Simulation summary

orthorhombic ordered Hg0.5Cd0.5S0.5Se0.5 (Pmm2, no. 25); PET-OMat-S (machine-learned potential); volume per atom: 28 A^3/atom